Relaxed structures from a DFT study of interstitial O near the interface of amorphous HfO2 on amorphous InGaZnO4

They can include metastable forms and reference structures, such as a clean host or a free molecule. Learned potentials proposed many of the starting structures, and made any amorphous part.

A periodic cell (Ga20Hf40In20O161Zn20, charge -1, net moment 1 μB), relaxed in r2SCAN:
261
Lattice="11 0 0 0 11 0 0 0 26.3517" pbc="T T T"
O 7.9 1.071 0.05
O 6.042 8.434 0.085
In 1.706 9.37 0.24
O 4.38 5.726 0.335
O 5.166 0.146 0.463
O 3.43 8.313 0.603
Ga 0.868 4.326 0.735
In 9.572 2.139 0.917
O 10.395 5.594 0.886
Zn 5.208 2.071 1.027
O 0.245 7.962 1.144
O 7.629 9.802 1.519
O 7.193 5.464 1.603
Zn 6.958 7.511 1.571
In 4.844 9.611 1.798
O 0.679 2.796 1.949
In 9.697 9.547 1.878
O 0.755 10.309 1.886
In 1.911 1.078 1.985
O 1.852 5.328 2.032
In 3.618 6.624 2.037
Zn 7.265 0.614 2.089
Ga 8.979 5.521 2.238
O 3.669 2.229 2.301
O 8.781 7.464 2.262
O 6.618 2.439 2.353
Ga 0.683 6.775 2.512
O 9.202 3.663 2.6
O 9.248 0.865 2.673
O 5.288 7.782 2.734
O 3.223 10.486 2.837
Zn 6.279 4.242 2.876
Zn 3.146 3.9 3.078
O 2.061 7.814 3.137
O 4.653 5.122 3.357
O 5.851 10.854 3.394
O 10.475 5.928 3.639
Ga 1.685 9.613 3.595
In 0.062 3.821 3.748
Zn 4.276 0.955 3.796
Zn 8.178 2.417 3.872
O 10.254 9.245 3.936
O 1.22 0.583 4.13
O 7.72 5.805 4.349
In 9.011 7.57 4.502
In 10.18 0.318 4.614
O 1.945 3.86 4.594
In 5.575 6.899 4.591
Ga 6.766 10.227 4.846
O 7.106 8.459 4.899
O 6.832 3.2 5.055
O 8.155 0.494 5.227
O 10.129 2.622 5.153
O 3.498 6.531 5.274
O 2.08 9.384 5.441
O 3.746 1.66 5.491
Ga 7.347 4.76 5.84
In 2.007 0.566 6.143
In 3.101 4.654 6.053
Zn 5.396 2.319 6.199
Ga 2.897 7.941 6.243
O 5.967 10.945 6.348
O 5.956 5.859 6.358
O 9.781 7.522 6.476
O 10.951 10.712 6.514
O 4.622 8.441 6.788
Zn 0.265 8.79 6.826
Ga 10.573 3.058 6.91
O 4.92 4.112 7.029
Ga 7.708 0.805 7.057
O -0.001 4.794 7.35
O 8.333 4.81 7.395
O 1.651 7.461 7.496
Ga 4.805 10.117 7.499
O 0.954 1.929 7.58
Ga 9.669 6.091 7.575
O 9.191 2.095 7.724
O 6.526 2.047 7.768
Zn 5.546 7.069 7.788
O 3.079 10.694 7.786
O 2.64 4.37 8.047
O 8.499 10.515 8.11
In 10.413 0.429 8.473
Zn 1.401 5.804 8.511
O 7.216 7.237 8.743
In 7.832 3.342 8.91
Ga 4.453 4.369 8.939
O 0.522 9.563 8.873
Zn 2.025 2.698 8.998
O 5.719 10.325 9.071
O 4.468 6.266 9.222
O 10.288 6.663 9.334
In 7.539 9.166 9.309
Ga 2.322 9.944 9.336
Zn 5.534 1.297 9.451
O 4.017 2.597 9.464
O 6.193 4.403 9.971
O 3.659 8.818 9.958
Ga 10.853 8.375 10.129
O 7.185 1.892 10.336
O 2.129 0.344 10.437
O 2.102 5.656 10.354
O 10.062 0.948 10.452
O 9.063 3.933 10.527
In 6.322 6.506 10.549
Ga 3.163 7.125 10.601
O 9.222 9.03 10.669
O 1.377 2.806 10.837
Ga 9.613 5.666 10.777
O 1.373 8.112 11.12
O 6.455 8.72 11.132
Ga 4.892 9.806 11.091
O 5.037 0.627 11.327
In 8.305 0.575 11.411
In 3.335 1.805 11.452
Zn 0.608 0.567 11.586
O 8.168 6.393 11.633
Zn 6.702 3.259 11.697
Ga 1.685 4.41 11.683
O 4.578 6.706 11.886
O 10.908 5.154 11.973
O 3.502 3.876 12.085
In 9.801 3.212 12.429
In 8.55 8.42 12.605
O 0.147 9.957 12.63
O 4.163 9.352 12.756
O 7.919 2.139 12.918
Ga 4.456 5.162 12.861
Ga 1.008 8.363 12.988
O 6.183 4.477 13.137
O 8.013 10.474 13.097
O 10.788 1.589 13.201
O 2.665 1.042 13.312
O 1.971 6.708 13.445
O 10.36 7.465 13.378
Zn 5.481 8.191 13.428
O 1.235 3.938 13.59
Zn 7.745 5.748 13.692
O 7.176 7.573 13.862
O 9.364 4.571 14.018
Zn 10.236 10.76 14.02
Hf 0.2 5.716 14.123
Zn 3.282 10.338 14.113
Hf 1.453 2.133 14.441
Hf 7.414 0.976 14.654
O 4.238 5.505 14.684
O 1.832 8.874 14.732
O 5.66 2.261 15.085
Hf 2.969 7.134 15.237
O 4.696 8.201 15.295
Hf 5.649 4.241 15.396
O 0.676 0.339 15.526
O 8.958 10.899 15.452
O 8.441 2.369 15.738
O 7.319 5.209 15.687
O 6.075 10.835 15.731
O 2.896 2.627 15.84
O 1.644 5.652 15.831
O 0.112 2.821 15.92
O 10.19 6.03 15.914
O 3.35 10.731 16.032
Hf 9.18 4.279 16.193
Hf 4.514 1.264 16.521
Hf 10.024 1.191 16.593
Hf 5.819 9.034 16.739
Hf 1.314 9.75 16.696
O 7.512 8.075 16.907
O 2.398 7.863 17.118
O 10.802 8.281 17.116
O 5.355 4.288 17.328
Hf 0.596 6.43 17.433
Hf 1.763 3.373 17.455
O 10.88 4.352 17.649
O 10.481 10.621 17.832
O 5.083 7.412 17.893
O 5.851 1.484 18.031
O 8.297 4.626 17.963
Hf 6.748 6.117 18.123
Hf 9.037 8.781 18.117
O 9.323 2 18.31
O 3.463 2.288 18.258
O 2.261 10.283 18.332
O 2.112 5.157 18.543
O 5.102 9.932 18.499
O 1.018 1.989 18.625
O 7.96 10.424 18.566
Hf 3.545 8.512 18.988
Hf 5.214 3.228 19.14
O 8.119 7.198 19.17
Hf 9.829 3.798 19.301
O 10.591 6.142 19.306
Hf 9.664 0.438 19.644
Hf 6.309 0.263 19.732
Hf 2.548 0.86 19.666
O 5.84 5.309 19.679
O 1.663 7.788 19.669
O 9.974 8.935 19.962
O 6.84 2.52 20.16
O 4.555 1.286 20.36
Hf 1.39 5.779 20.36
O 8.633 4.799 20.528
O 0.512 0.181 20.599
O 4.264 7.612 20.632
O 2.99 9.943 20.599
O 0.428 4.049 20.718
O 9.694 2.222 20.76
O 4.154 3.848 20.765
O 8.103 0.193 20.926
Hf 9.263 6.713 20.885
Hf 0.794 9.135 21.02
O 2.265 2.012 21.372
O 5.983 9.935 21.428
Hf 4.683 5.739 21.562
Hf 7.545 3.551 21.729
O 0.163 7.039 21.734
O 7.908 7.844 21.836
Hf 0.379 2.257 21.878
O 2.554 5.957 21.966
Hf 4.178 9.254 22.234
Hf 4.127 2.348 22.298
O 6.522 5.221 22.259
Hf 7.899 9.789 22.384
O 2.071 8.712 22.591
O 10.071 9.562 22.553
O 4.035 0.256 22.824
O 8.973 5.648 22.841
O 6.166 2.44 22.874
O 5.087 7.413 23.058
O 8.739 2.891 23.233
O 4.155 4.303 23.178
O 0.608 0.823 23.448
Hf 1.523 6.982 23.434
O 0.423 3.414 23.517
Hf 7.282 6.732 23.542
O 8.521 0.122 24.008
O 7.266 8.77 24.106
O 3.258 2.146 24.281
Hf 9.696 4.433 24.338
Hf 10.404 10.413 24.364
O 3.974 9.301 24.468
O 6.128 0.315 24.564
Hf 7.334 1.997 24.563
O 0.106 6.031 24.598
O 2.957 6.361 24.659
O 5.916 5.87 24.835
Hf 4.13 0.27 24.862
O 0.615 8.638 24.887
Hf 1.197 2.062 25.01
Hf 3.977 4.347 25.141
O 8.515 6.371 25.236
Hf 4.596 7.443 25.242
O 8.211 3.635 25.552
O 5.541 3.086 25.733
Hf 7.289 10.037 25.784
O 10.803 0.783 25.913
O 10.726 3.335 25.91
Hf 10.172 7.268 25.888
O 9.311 9.252 25.909
O 2.244 3.701 26.004
O 2.392 0.425 26.124
Zn 6.816 4.822 26.2

A periodic cell (Ga20Hf40In20O161Zn20), relaxed in HSE06:
261
Lattice="11 0 0 0 11 0 0 0 26.3517" pbc="T T T"
O 7.905 1.1 0.058
O 6.035 8.447 0.109
In 1.697 9.325 0.237
O 4.36 5.737 0.4
O 5.144 0.127 0.48
O 3.408 8.281 0.639
Ga 0.838 4.325 0.705
O 10.359 5.6 0.817
In 9.601 2.11 0.907
Zn 5.155 2.061 0.984
O 0.178 7.944 1.12
O 7.696 9.82 1.471
O 7.177 5.441 1.619
Zn 6.916 7.478 1.579
In 4.812 9.558 1.772
O 0.693 10.28 1.835
In 1.845 1.026 1.93
In 9.686 9.451 1.854
Zn 7.236 0.627 2.011
O 0.687 2.802 1.964
O 1.806 5.365 1.952
O 3.587 2.171 2.207
Ga 8.993 5.547 2.163
In 3.606 6.593 2.155
O 8.72 7.457 2.299
O 6.502 2.452 2.384
Ga 0.643 6.76 2.483
O 9.234 3.718 2.561
O 9.142 1 2.755
Zn 6.12 4.282 2.786
O 5.299 7.753 2.778
O 3.178 10.434 2.808
Zn 2.939 3.8 2.964
O 1.976 7.829 3.105
O 5.88 10.834 3.306
O 4.483 4.961 3.42
Zn 4.284 0.894 3.627
O 10.409 5.946 3.604
Ga 1.615 9.608 3.572
Zn 8.126 2.539 3.696
In 0.043 3.848 3.778
O 10.162 9.288 3.93
O 1.113 0.487 4.084
O 7.589 6.003 4.52
In 9.003 7.606 4.529
In 10.084 0.348 4.608
O 1.894 4.137 4.556
In 5.67 7.117 4.746
Ga 6.72 10.346 4.859
O 3.587 6.752 5.042
O 7.143 8.614 5.03
O 3.266 1.698 5.098
O 6.981 3.263 5.054
O 10.244 2.606 5.221
O 8.096 0.514 5.399
O 1.976 9.358 5.442
In 3.552 4.757 5.67
O 3.954 2.643 5.922
Ga 7.264 4.843 5.904
O 5.499 0.13 5.994
Zn 5.761 2.109 6.008
In 1.847 0.476 6.122
Ga 2.923 7.968 6.192
O 5.616 5.565 6.346
O 9.839 7.488 6.47
O 10.86 10.728 6.544
O 4.672 8.434 6.752
Zn 0.289 8.775 6.801
Ga 10.698 3.064 6.947
Ga 7.979 0.992 7.193
O 8.31 4.894 7.427
Ga 4.791 10.158 7.375
O 0.058 4.778 7.467
O 1.728 7.474 7.476
O 1.017 1.895 7.631
Ga 9.733 6.091 7.614
O 6.611 2.118 7.739
O 3.197 4.619 7.718
Zn 5.53 6.955 7.745
O 3.055 10.689 7.703
O 9.298 2.202 7.849
Zn 1.669 5.679 8.229
O 8.554 10.613 8.229
In 10.491 0.422 8.564
O 7.183 7.28 8.697
O 5.795 10.427 8.846
O 0.577 9.556 8.892
In 7.803 3.468 8.96
Zn 2.111 2.299 9.132
Ga 4.194 4.563 9.317
O 4.523 6.464 9.329
In 7.526 9.194 9.259
Ga 2.368 9.986 9.288
Zn 5.538 1.343 9.408
O 10.252 6.673 9.357
O 3.997 2.687 9.555
O 6.116 4.494 10.018
O 3.638 8.918 10.049
Ga 10.878 8.342 10.108
O 2.404 5.439 10.215
O 2.148 0.478 10.279
O 7.167 1.967 10.323
O 10.101 0.981 10.5
O 8.995 3.979 10.63
In 6.339 6.61 10.564
Ga 3.168 7.156 10.61
O 9.252 9.027 10.632
Ga 9.626 5.695 10.814
O 1.415 2.768 10.932
O 1.388 7.931 11.094
O 6.46 8.8 11.069
O 5.036 0.623 11.244
Ga 4.885 9.812 11.177
In 8.308 0.658 11.385
In 3.415 1.843 11.548
Zn 0.688 0.649 11.603
O 8.176 6.45 11.633
Zn 6.773 3.363 11.715
Ga 1.725 4.4 11.684
O 10.991 5.185 11.928
O 4.573 6.76 11.93
O 3.542 3.904 12.155
In 9.842 3.23 12.47
In 8.592 8.463 12.57
O 0.296 9.971 12.581
O 4.232 9.409 12.846
O 7.94 2.169 12.912
Ga 4.483 5.224 12.905
Ga 1.052 8.342 12.977
O 8.057 10.51 13.035
O 10.811 1.606 13.23
O 6.205 4.535 13.171
O 2.662 1.032 13.306
O 10.394 7.49 13.357
O 2.013 6.716 13.456
Zn 5.526 8.239 13.535
O 1.234 3.947 13.601
Zn 7.77 5.805 13.724
O 7.243 7.642 13.851
O 9.405 4.608 13.996
Zn 10.322 10.754 13.976
Hf 0.234 5.733 14.127
Zn 3.261 10.345 14.176
Hf 1.475 2.149 14.468
Hf 7.449 0.975 14.643
O 4.268 5.524 14.728
O 1.85 8.868 14.753
O 5.686 2.267 15.092
Hf 2.992 7.148 15.272
Hf 5.68 4.245 15.411
O 4.722 8.21 15.356
O 9.004 10.905 15.391
O 0.707 0.333 15.519
O 8.476 2.371 15.719
O 7.355 5.205 15.676
O 6.113 10.839 15.736
O 2.921 2.637 15.85
O 1.656 5.675 15.827
O 0.151 2.809 15.938
O 10.213 6.025 15.909
O 3.368 10.752 16.073
Hf 9.195 4.287 16.195
Hf 4.548 1.271 16.537
Hf 10.043 1.179 16.573
Hf 1.318 9.743 16.723
Hf 5.857 9.049 16.791
O 7.525 8.045 16.937
O 2.41 7.864 17.14
O 10.816 8.266 17.131
O 5.405 4.299 17.346
Hf 0.606 6.418 17.441
Hf 1.781 3.361 17.476
O 10.891 4.345 17.653
O 10.499 10.611 17.803
O 5.111 7.423 17.93
O 5.872 1.485 18.049
O 8.318 4.623 17.958
Hf 9.052 8.758 18.132
Hf 6.756 6.114 18.16
O 9.346 1.972 18.294
O 3.489 2.288 18.262
O 2.264 10.265 18.358
O 2.112 5.156 18.547
O 5.109 9.939 18.521
O 1.049 1.985 18.645
O 7.965 10.399 18.552
Hf 3.555 8.511 19.014
Hf 5.232 3.223 19.159
O 8.139 7.193 19.203
Hf 9.836 3.76 19.294
O 10.598 6.15 19.314
Hf 9.687 0.4 19.637
Hf 6.324 0.261 19.745
Hf 2.573 0.85 19.678
O 5.848 5.3 19.704
O 1.677 7.779 19.686
O 9.996 9.005 19.954
O 6.849 2.517 20.18
O 4.571 1.282 20.37
Hf 1.381 5.771 20.362
O 8.642 4.766 20.518
O 0.541 0.179 20.606
O 3.009 9.933 20.611
O 9.727 2.183 20.735
O 0.423 4.038 20.715
O 4.266 7.604 20.656
O 4.176 3.835 20.788
O 8.117 0.171 20.913
Hf 9.263 6.667 20.904
Hf 0.811 9.132 21.021
O 2.284 2.004 21.377
O 5.999 9.925 21.435
Hf 4.669 5.728 21.584
Hf 7.533 3.569 21.742
O 0.163 7.035 21.733
Hf 0.393 2.231 21.861
O 7.935 7.827 21.858
O 2.547 5.936 21.969
Hf 4.193 9.237 22.245
Hf 4.132 2.338 22.317
O 6.504 5.223 22.279
Hf 7.908 9.776 22.377
O 2.084 8.697 22.589
O 10.075 9.56 22.56
O 4.054 0.238 22.839
O 8.94 5.608 22.829
O 6.17 2.443 22.887
O 5.081 7.399 23.076
O 8.742 2.867 23.209
O 4.142 4.289 23.202
O 0.609 0.813 23.445
Hf 1.538 6.971 23.425
O 0.416 3.385 23.511
Hf 7.248 6.734 23.545
O 8.511 0.111 24.012
O 7.232 8.776 24.095
O 3.251 2.116 24.294
Hf 9.697 4.409 24.307
Hf 10.407 10.407 24.357
Hf 7.34 1.99 24.548
O 0.099 6.017 24.547
O 3.969 9.28 24.487
O 6.122 0.33 24.597
O 2.953 6.351 24.678
Hf 4.121 0.247 24.87
O 5.889 5.88 24.87
O 0.629 8.629 24.878
Hf 1.198 2.057 24.993
Hf 3.962 4.369 25.162
O 8.498 6.388 25.209
Hf 4.576 7.437 25.289
O 8.197 3.645 25.503
O 5.524 3.115 25.747
Hf 10.167 7.263 25.819
O 9.311 9.23 25.847
Hf 7.301 10.03 25.763
O 10.796 0.789 25.912
O 10.711 3.322 25.906
O 2.226 3.695 25.992
O 2.367 0.375 26.114
Zn 6.811 4.802 26.192

A periodic cell (Ga20Hf40In20O161Zn20), relaxed in HSE06:
261
Lattice="11 0 0 0 11 0 0 0 26.3517" pbc="T T T"
O 7.904 1.094 0.056
O 6.048 8.41 0.098
In 1.706 9.317 0.229
O 4.354 5.741 0.399
O 5.194 0.086 0.466
O 3.428 8.293 0.643
Ga 0.806 4.338 0.664
In 9.608 2.074 0.932
O 10.329 5.583 0.851
Zn 5.226 2.019 1.003
O 0.175 7.955 1.111
O 7.654 9.784 1.492
Zn 6.963 7.489 1.587
O 7.175 5.412 1.669
In 4.842 9.566 1.804
O 0.734 10.273 1.838
In 1.876 1.007 1.919
O 0.713 2.81 1.937
O 1.816 5.385 1.882
In 9.69 9.532 1.871
Zn 7.282 0.596 2.057
In 3.621 6.64 2.148
O 3.627 2.124 2.184
Ga 8.979 5.494 2.218
O 8.764 7.442 2.313
O 6.576 2.395 2.419
Ga 0.631 6.751 2.445
O 9.274 0.799 2.64
O 9.183 3.635 2.668
Zn 2.887 3.791 2.715
O 5.35 7.756 2.783
O 3.192 10.411 2.812
Zn 6.187 4.22 2.89
O 1.966 7.807 3.092
O 4.459 4.902 3.308
O 5.86 10.824 3.377
O 10.446 5.906 3.605
Ga 1.609 9.592 3.567
Zn 4.249 0.907 3.691
In 0.058 3.813 3.764
Zn 8.044 2.47 3.911
O 10.306 9.272 3.927
O 1.196 0.566 4.087
O 1.967 4.023 4.427
O 7.646 6.011 4.548
In 9.108 7.591 4.512
In 10.171 0.363 4.592
In 5.797 7.262 4.778
O 3.67 6.874 4.906
Ga 6.82 10.411 4.853
O 7.305 8.688 4.982
O 6.665 3.331 5.078
O 8.148 0.725 5.212
O 10.231 2.622 5.213
In 3.649 4.863 5.283
O 3.757 1.476 5.412
O 2.015 9.381 5.436
Ga 7.215 4.858 5.917
In 2 0.564 6.085
Ga 2.986 7.998 6.145
Zn 5.202 2.352 6.277
O 5.603 5.694 6.287
O 6.015 0.036 6.389
O 9.919 7.467 6.461
O 10.929 10.722 6.49
O 4.724 8.435 6.764
Zn 0.37 8.773 6.752
O 3.566 3.603 6.927
Ga 10.643 3.024 6.959
Ga 7.677 0.971 7.076
O 8.318 4.894 7.412
O 1.817 7.387 7.4
O 0.1 4.734 7.47
Ga 4.858 10.126 7.481
O 0.982 1.873 7.629
Ga 9.775 6.06 7.585
O 6.46 2.246 7.747
O 3.108 10.662 7.719
O 9.179 2.158 7.759
Zn 5.427 6.876 7.822
O 3.489 4.695 7.878
O 8.42 10.602 8.087
Zn 1.712 5.633 8.222
In 10.362 0.372 8.425
O 7.11 7.271 8.726
O 0.575 9.518 8.832
In 7.815 3.437 8.941
O 5.707 10.383 9.074
Zn 2.056 2.187 9.156
O 10.252 6.662 9.337
In 7.528 9.18 9.251
Ga 2.354 9.96 9.272
Zn 5.537 1.358 9.464
O 4.515 6.396 9.465
O 3.952 2.607 9.569
Ga 4.232 4.476 9.702
O 3.626 8.895 10.045
Ga 10.875 8.334 10.075
O 6.149 4.462 10.152
O 2.301 5.481 10.185
O 2.157 0.429 10.308
O 7.206 1.938 10.299
O 10.09 0.906 10.395
O 9.049 3.958 10.573
In 6.35 6.627 10.624
O 9.249 9.019 10.602
Ga 3.142 7.172 10.659
Ga 9.631 5.683 10.789
O 1.425 2.743 10.95
O 1.362 7.955 11.104
O 6.498 8.795 11.116
Ga 4.923 9.851 11.11
O 5.086 0.673 11.344
In 8.329 0.635 11.37
Zn 0.636 0.627 11.551
In 3.399 1.806 11.564
O 8.2 6.428 11.644
Zn 6.747 3.315 11.746
Ga 1.694 4.403 11.65
O 3.657 4.018 11.853
O 10.971 5.17 11.941
O 4.558 6.796 11.999
In 9.798 3.241 12.463
In 8.59 8.458 12.562
O 0.268 9.986 12.587
O 4.23 9.446 12.79
O 7.93 2.161 12.899
Ga 4.484 5.229 12.923
Ga 1.034 8.364 12.986
O 8.119 10.515 13.042
O 10.814 1.63 13.185
O 6.192 4.522 13.209
O 2.699 1.07 13.349
O 2.003 6.732 13.448
O 10.391 7.489 13.37
Zn 5.502 8.245 13.478
O 1.358 3.974 13.56
Zn 7.767 5.813 13.748
O 7.224 7.644 13.832
O 9.413 4.603 14.003
Zn 10.289 10.78 13.971
Hf 0.238 5.735 14.124
Zn 3.292 10.344 14.162
Hf 1.461 2.165 14.461
Hf 7.437 0.976 14.654
O 4.219 5.474 14.733
O 1.846 8.88 14.746
O 5.673 2.267 15.101
Hf 2.981 7.153 15.265
O 4.718 8.194 15.319
Hf 5.678 4.242 15.423
O 8.991 10.918 15.41
O 0.696 0.353 15.513
O 8.459 2.38 15.717
O 7.351 5.214 15.683
O 6.103 10.836 15.727
O 1.643 5.68 15.823
O 2.9 2.63 15.858
O 0.121 2.841 15.904
O 10.208 6.03 15.905
O 3.368 10.738 16.066
Hf 9.196 4.292 16.202
Hf 4.531 1.269 16.542
Hf 10.038 1.195 16.578
Hf 1.312 9.755 16.716
Hf 5.837 9.04 16.773
O 7.515 8.06 16.931
O 2.4 7.871 17.13
O 10.809 8.275 17.128
O 5.401 4.302 17.356
Hf 0.599 6.428 17.443
Hf 1.777 3.371 17.479
O 10.887 4.348 17.653
O 10.494 10.621 17.801
O 5.096 7.418 17.913
O 5.857 1.482 18.047
O 8.313 4.631 17.963
Hf 9.043 8.767 18.13
Hf 6.746 6.116 18.165
O 9.337 1.986 18.293
O 3.478 2.296 18.267
O 2.262 10.273 18.349
O 2.106 5.165 18.547
O 5.106 9.932 18.511
O 1.036 1.98 18.622
O 7.964 10.411 18.554
Hf 3.544 8.514 19.013
Hf 5.222 3.223 19.164
O 8.129 7.201 19.2
Hf 9.83 3.773 19.3
O 10.587 6.151 19.313
Hf 9.677 0.408 19.636
Hf 6.315 0.258 19.745
Hf 2.558 0.851 19.681
O 5.84 5.303 19.708
O 1.664 7.784 19.681
O 9.987 9.005 19.952
O 6.84 2.516 20.178
O 4.559 1.28 20.369
Hf 1.374 5.78 20.367
O 8.634 4.773 20.526
O 0.534 0.181 20.601
O 2.998 9.933 20.608
O 9.722 2.19 20.732
O 0.42 4.043 20.712
O 4.255 7.604 20.653
O 4.169 3.836 20.792
O 8.108 0.176 20.914
Hf 9.252 6.677 20.906
Hf 0.797 9.136 21.028
O 2.272 2.009 21.377
O 5.989 9.925 21.431
Hf 4.66 5.729 21.592
Hf 7.522 3.567 21.743
O 0.153 7.035 21.735
Hf 0.381 2.242 21.869
O 7.922 7.831 21.859
O 2.537 5.939 21.976
Hf 4.183 9.233 22.246
Hf 4.124 2.338 22.319
O 6.499 5.224 22.28
Hf 7.899 9.78 22.379
O 2.075 8.693 22.591
O 10.072 9.559 22.557
O 4.042 0.235 22.837
O 8.935 5.624 22.838
O 6.163 2.446 22.889
O 5.079 7.396 23.075
O 8.743 2.869 23.202
O 4.136 4.289 23.206
O 0.597 0.817 23.442
Hf 1.521 6.971 23.439
O 0.411 3.393 23.518
Hf 7.237 6.736 23.552
O 8.509 0.12 24.004
O 7.228 8.784 24.094
O 3.246 2.114 24.291
Hf 9.677 4.416 24.312
Hf 10.394 10.408 24.361
Hf 7.345 1.988 24.547
O 3.969 9.278 24.484
O 6.119 0.334 24.581
O 0.085 6.017 24.582
O 2.942 6.355 24.68
Hf 4.123 0.245 24.866
O 5.878 5.863 24.869
O 0.612 8.627 24.878
Hf 1.193 2.05 24.991
Hf 3.964 4.365 25.167
O 8.478 6.396 25.223
Hf 4.575 7.432 25.295
O 8.162 3.665 25.481
O 5.511 3.105 25.772
Hf 10.14 7.277 25.841
Hf 7.27 10.03 25.775
O 10.812 0.772 25.912
O 10.676 3.302 25.906
O 9.296 9.248 25.866
O 2.212 3.696 25.981
O 2.381 0.369 26.109
Zn 6.789 4.808 26.228
